Simulation summary

We ran r²SCAN on Sr₂CdAs₂ [Cmc2₁] and found that its net magnetic moment μ is 0.0 μB/atom.
We ran PBEsol, quasi-harmonic to first order on LaAgAu [Pnma] and found that its α_L (directional mean, 300 K, PBEsol) is 14.3 10⁻⁶/K, its average α_L (PBEsol, 300–1000 K) is 14.6 10⁻⁶/K, its thermodynamic Gruneisen parameter γ_th from PBEsol at T = 300 K is 1.99 and its α_V B_T (300 K, PBEsol) is 3.55 MPa/K.
We ran LDA on Mg₃TeSe₂ [R3m] (compare: mixture) and found that its volume V calculated within the local density approximation (LDA) is 27.49 Å³ per atom and its formation energy in the local density approximation is -1.088 eV per atom.
We ran PBE on Hf6CoGa2 [P-62m] and found that its E_form is -0.4 eV per atom.
We ran r2SCAN+rVV10 on Li₄CrO₂F₃ [P2₁/m] and found that its max. atomic moment is 2.33 Bohr magnetons, its magnetisation μ_0M is 0.00 T and its energy by which FM order is favored over the best competing order is -49 meV per magnetic atom.
When Pd₂O₃ [Cmmm] is calculated with PBE, the bulk modulus B is 168 GPa.
When SCl₂ [P2₁] is calculated with r2SCAN+D4, the E_form is -0.2 eV per atom.
When Lu₃Cr₂F₁₅ [R3̄m] is calculated with r2SCAN+U (remark: the magnetic order is undecided), the max. atomic moment is 2.41 Bohr magnetons, the magnetisation μ_0M is 0.00 T and the energy by which FM order is favored over the best competing order is 0.0 meV per magnetic atom.